{"formula": "amorphous In2O3", "case": "In atom (bonded to 5 O; 2.72 Å from the defect) at interstitial H (charge -1; as a hydroxyl; nearest metals In at 2.6 Å, In at 2.7 Å, In at 2.7 Å, In at 2.8 Å and In at 2.9 Å)", "xc": "r2SCAN", "remark": "such values missed their lab check, which had only other elements; a learned potential made the glass; it may ionize in a larger cell; metals trap two of the electrons, and in HSE06 such forms are almost never as stable as charge +1; includes a lasting rearrangement of the glass", "¹¹⁵In quadrupolar coupling constant C_Q [MHz]": -194, "electric-field-gradient (EFG) asymmetry η": 0.29}
{"formula": "Ge", "case": "pair made of an Al substitutional and a N substitutional, at the measured lattice, charge -1, spin 1/2, about Cs symmetry, nucleus: Ge with 4 Ge at 2.45 Å, 4.06 Å from the atom with the most spin", "xc": "PBEsol on HSE06 geometries", "remark": "this charge is never the stable one; the isotropic part lacks core polarization", "isotropic hyperfine coupling A_iso of the ⁷³Ge nucleus [MHz]": -14.4, "b(⁷³Ge) (hyperfine tensor with A∥ = a + 2b) [MHz]": -1.32}
{"formula": "B1 PbS", "case": "Ru on the Pb site", "xc": "r2SCAN+rVV10 with HSE06 band edges", "remark": "this method missed its lab check on levels", "ZPL position for hole capture by a center of charge 0 [eV]": 0.58, "relaxation energy for hole capture in charge state 0 [eV]": 0.17, "emission FWHM at 300 K for hole capture in charge state 0 [eV]": 0.22}
{"formula": "β-Ga2O3", "sg": "C2/m", "case": "Ca on Ga's site next to a vacancy of Ga, on the Ga site with 4 O neighbours at a mean 1.84 Å and the Ga site with 6 O neighbours at a mean 2.00 Å, net spin 0 μB at charge -2 and 1 μB at charge -3, in a metastable form at charge -2", "xc": "DD-r2SCAN", "remark": "one charge is never the lowest (negative U); may be a broken-symmetry spin state; the pair isn't bound at some charges; an unsure charge correction; the host also self-traps holes; such values missed their lab check", "emission FWHM at 0 K for hole capture in charge state -3 [eV]": 0.56}
{"formula": "amorphous Ga-Zn-O with Ga:Zn = 2:1", "case": "O atom (bonded to 2 Ga and 1 Zn; 3.35 Å from the defect) at interstitial H (charge +1; as a hydroxyl; nearest metals Ga at 2.5 Å, Ga at 2.6 Å, Ga at 2.7 Å, Zn at 2.9 Å and Ga at 2.9 Å)", "xc": "LAK on r2SCAN geometries", "remark": "such values missed their lab check; a learned potential made the glass; includes a lasting rearrangement of the glass", "¹⁷O QCC (C_Q) [MHz]": 4.88}
{"formula": "Si(100)-p(2×2), bare, with buckled dimers", "case": "reaction SiMe3(NHSiMe3) → SiMe3* + NHSiMe3* (dissociative adsorption), calculated in a cell of 1.18 square nanometers", "xc": "rev-vdW-DF2//r2SCAN+rVV10", "remark": "not checked against measurements", "initial-state adsorption energy ΔE_ads (negative if energetically favourable) [eV]": -1.05, "final-state energy referenced to the separated reactants [eV]": -2.44}
{"formula": "rutile GeO2", "sg": "No. 136", "case": "Bi on the Ge site", "xc": "HSE06", "remark": "a charge may not be stable; this method missed its lab check on levels", "ZPL position for hole capture by a center of charge 0 [eV]": 2.80, "relaxation energy for hole capture in charge state 0 [eV]": 1.08, "average phonon energy for hole capture in charge state 0 [meV]": 85, "lower bound on the Huang–Rhys factor S for hole capture in charge state 0": 12.7, "ΔEb (classical, nonradiative hole capture, q = 0) [eV]": 0.69, "emission maximum assuming radiative hole capture by a center of charge 0 [eV]": 1.73}
{"formula": "Tb-doped m-Hf0.5Zr0.5O2 (P21/c), 18.8 cat% Tb, with 4.69% compensating O vacancies", "case": "zero stress, one Hf13Zr13Tb6O61 special quasirandom structure (SQS)", "xc": "PBEsol", "mean strain-clamped static permittivity, electronic plus ionic": 18.7, "lowest principal clamped static permittivity ε^S": 16.5, "intermediate principal static κ at fixed strain": 19.3, "maximum principal static dielectric constant, strain-clamped": 20.4}
{"formula": "diamond(001)-2×1, otherwise covered with H", "case": "reaction SiH3* → SiH2* + H* (decomposition of an adsorbed fragment; the group's H moves to a surface C atom that is bonded to its site) at the two atoms of one dimer (C-SiH3 and bare C), cell cross-section 1.01 nm² parallel to the surface", "xc": "transition-state theory on RPBE//r2SCAN+rVV10", "remark": "r2SCAN+rVV10 missed its lab check on barriers", "base-10 logarithm of the barrier-crossing rate constant in s⁻¹ at 700 °C": 8.7, "base-10 logarithm of the barrier-crossing rate constant in s⁻¹ at 900 °C": 9.4, "base-10 logarithm of the barrier-crossing rate constant in s⁻¹ at 1100 °C": 9.9}
{"formula": "interstitial H near the interface of SiO2 on Si(001) (model 2)", "case": "3.9 Å into the amorphous SiO2 from interface 1, bonded to 1 H at charge +1, bonded to 1 H at charge -1, Fermi level at the VBM of Si, against H2 molecules", "xc": "HISS", "remark": "one site in one model; its rebonding leaves an atom further out short of a bond; the defect moves or rebonds away from this site; not checked against measurements", "E_form(q = +1) [eV]": -0.53, "E_form(q = 0) [eV]": -0.19, "E_form(q = -1) [eV]": 1.02}
{"formula": "β-Si3N4(0001) with 6.0 × 10¹⁴ OH/cm² and 6.0 × 10¹⁴ NH/cm²", "case": "etch step (*N)2(*NH)Si(OH) + HF(g) + NH3(g) → (*N)(*NH)SiF(OH) + *NH + NH3(g) (HF breaking the Si-N back bond (to *N), with NH3 as the proton's relay), computational cell spanning 1.50 nm² in the surface plane", "xc": "r2SCAN+rVV10", "remark": "not checked against measurements; a better way to the gas may need less; the surface is metastable, as it has a lower form", "desorption energy of the gas-phase product [eV]": 0.36}
{"formula": "reconstructed NH2-bearing α-cristobalite SiO2(101) carrying 2.5 adsorbed HCl per nm²", "case": "simulation cell with a 1.63 nm² cross-section parallel to the surface", "xc": "RPBE//r2SCAN+rVV10", "remark": "the surface is metastable, as it has a lower form", "ΔV_vac relative to the unmodified surface, referenced to the bulk-like potential in the slab interior [eV]": 1.30}
{"formula": "(011) twin boundary in monoclinic HfO2 with N substituted on an O site", "case": "substituting on the most open O site, charge -1, one solute atom per 1.13 nm²", "xc": "r2SCAN", "remark": "not checked against measurements; no finite-size charge correction; the two grains differ in potential", "solute binding energy relative to a substitutional site in bulk HfO2, negative if bound [eV]": -0.13}
{"formula": "bcc Mo Σ13 (431)[-111] symmetric tilt grain boundary containing Rh", "case": "Γ = 1/1.01 atoms/nm²", "xc": "r2SCAN", "remark": "only its sign was checked against measurements", "Rice-Wang change in work of separation per solute atom, solute at its most stable site on either fracture surface (negative if embrittling) [eV]": -0.28, "areal change in separation energy caused by the solute, for the most favorable site on either fracture surface [J m⁻²]": -0.04}
{"formula": "gaseous Y(NMe2)3", "case": "name: tris(dimethylamido)yttrium", "xc": "ωB97M-V without VV10//ωB97X-D3(BJ)", "electric dipole moment [D]": 0.66}
{"formula": "Ca,W-codoped polar orthorhombic HfO2 (Pca2₁) with 6.25% Ca and 6.25% W on the cation sites", "case": "fully relaxed at zero stress, one Hf28Ca2W2O64 special quasirandom structure, uniform switching path that exchanges the polar and spacer layers", "xc": "r2SCAN+rVV10", "remark": "not checked against measurements; another path to the same state is lower", "barrier height for polarization switching [meV per formula unit]": 64.4}